| formula | system | functional | remark | ¹¹⁵In NQCC (C_Q) [MHz] |
|---|---|---|---|---|
| amorphous InGaZnO4 | In atom (bonded to 5 O; 2.93 Å from the defect) at an O vacancy (charge 0; the missing O was bonded to 1 In, 1 Ga and 2 Zn; nearest metals Zn at 1.5 Å, Ga at 2.0 Å, Zn at 2.3 Å, In at 2.9 Å and Ga at 3.3 Å) | LAK on r²SCAN geometries | such values missed their lab check, which had only other elements; a learned potential made the glass | 228 |